We ran ωB97M-V//ωB97X-D3(BJ) on the gas-phase EI fragmentation pathway Co(CO)₂(NO)(NH₃) + e⁻ → [Co(CO)₂(NO)]⁺ + NH₃ + 2e⁻ (remark: not checked against measurements; spin-contaminated) and found that its thermodynamic energy threshold E_thr at 0 K is 8.18 eV.

We ran RPBE//r²SCAN+rVV10 on the reaction OctPO3H2 → C8H18O3P* + H* (by C-H scission; OctPO3H2 = octylphosphonic acid) on clean (110) surface of tungsten (1.48 nm² cell) (remark: r2SCAN+rVV10 missed its lab check on barriers; crowded by its periodic images) and found that its Ea from the adsorbed state is 0.99 eV and its TS energy relative to separated reactants is 0.88 eV.

When TiI₄ on Si/Ti-terminated Ti₅Si₃(0001) is calculated with rev-vdW-DF2 (remark: the program warned about an electronic state; some starts fell apart, so it may be short-lived), the ΔE_ZPE upon adsorption is 0.01 eV, the total net Bader charge summed over the adsorbate atoms is -0.83 e, the work function change upon adsorption at one adsorbate per 1.44 nm² is -0.08 eV and the highest harmonic wavenumber of the adsorbate is 254 cm-1.

We ran scalar-relativistic CCSD(T) on a single gas-phase pair of neutral Be and Pb atoms (lowest electronic state found, classical scattering by the repulsive part of the potential, by centre-of-mass energy) (remark: not checked against measurements) and found that its σMT(E = 100 eV) is 2.77 Å², its σMT(E = 300 eV) is 1.54 Å² and its σMT(E = 1000 eV) is 0.700 Å².

We ran r²SCAN ΔSCF on an O atom (bonded to 2 Al at 1.83 to 1.91 Å and 1 Y at 2.26 Å; bonded to the added Y; 4.2 Å into the amorphous Al2O3 from the electrode's outer plane) at Y on Al's site (3.6 Å into the amorphous Al2O3 from the electrode's outer plane) in a stack of TiN(001)/a-Al₂O₃/TiN(001) stack with 5.2 extra O atoms per nm² (remark: atoms' shifts narrowly missed their lab check; one small model of the interface; the stack has a lower, rebuilt form; includes a wider rearrangement of the stack; atoms move off their sites; the oxide's binding energies are probably too high) and found that its O 1s BE (vs. EF, calibrated to one measured line) is 529.95 eV.

When the aqueous-phase deprotonation step [AuCl(H₂O)] → [AuCl(OH)]⁻ + H⁺ is calculated with ωB97M-V/SMD//B3LYP-D4 with 12 explicit outer waters (remark: this method missed its lab check; the method's mean absolute error on like measurements is 1.6 log units), the ionisation constant pKa at 25 °C is 7.0 and the standard reaction free energy ΔG° at 25 °C is 39.8 kJ mol⁻¹.

When an isolated pair of neutral V and Te atoms (lowest electronic state found, spin-unrestricted) is calculated with scalar-relativistic r²SCAN, the N↑ − N↓ at 1.4 Å separation is 5, the N↑ − N↓ at 1.5 Å separation is 3, the N↑ − N↓ at 1.6 Å separation is 3, the N↑ − N↓ at 1.8 Å separation is 3 and the N↑ − N↓ at 2 Å separation is 3.

We ran r²SCAN-D4//rev-vdW-DF2 on solid C10H24Cl2N6Si (SMILES CN(C)C(=N[Si](Cl)(Cl)N=C(N(C)C)N(C)C)N(C)C) (molecular crystal, space group P21/c, 4 formula units per primitive cell, hypothetical packing copied from the Ge analogue) (remark: the same calculation in rev-vdW-DF2 missed its lab check on differences between like compounds) and found that its electronic energy change on sublimation (no vibrational terms) is 126.1 kJ mol⁻¹, its sublimation enthalpy at 298 K, estimated as the static lattice energy magnitude minus 2RT is 121.2 kJ mol⁻¹ and its static sublimation energy (D4 dispersion term only) is 73.9 kJ mol⁻¹.

We ran optB88-vdW//rev-vdW-DF2 on RhF₆* + Si* → RhF₅* + SiF* on Rh(111) (remark: this method puts whole depositions too far uphill) and found that its ΔEr (each adsorbed species calculated separately) is -2.92 eV.

When interstitial Co in monoclinic HfO2 [P21/c] (net spin 2 μB at charge +1 and 1 μB at charge 0, in a metastable form at charge +1) is calculated with DFT-HSE06 (remark: the host also self-traps holes; such values missed their lab check), the 0 K emission peak width (FWHM) for capture of a VBM hole by the 0 charge state is 0.47 eV.

When W₂NiB₂ [Immm] (r2SCAN structure, axes a < b < c) is calculated with DFT-r2SCAN, the product of bulk resistivity and electron mean free path for current along a, with constant mean free path is 17.1 ×10⁻¹⁶ Ω m², the ρλ along the b axis at constant λ is 17.6 ×10⁻¹⁶ Ω m², the c-axis ρ₀λ figure of merit in the constant-mean-free-path approximation is 17.9 ×10⁻¹⁶ Ω m² and the resistivity times electron mean free path (same λ for all states, from the directional mean of the conductivity) is 17.6 ×10⁻¹⁶ Ω m².

We ran rev-vdW-DF2 on PF₃ adsorbed on Al/Co-terminated CoAl(110) (0.91 nm² cell) (remark: not checked against measurements) and found that its E_ads per adsorbate at 1.1 nm⁻² (average, negative = bound) is -1.94 eV, its E_ads per adsorbate at 2.2 nm⁻² (average, negative = bound) is -1.96 eV, its E_ads per adsorbate at 3.3 nm⁻² (average, negative = bound) is -1.95 eV, its E_ads per adsorbate at 4.4 nm⁻² (average, negative = bound) is -1.95 eV and its E_ads per adsorbate at 5.5 nm⁻² (average, negative = bound) is -1.62 eV.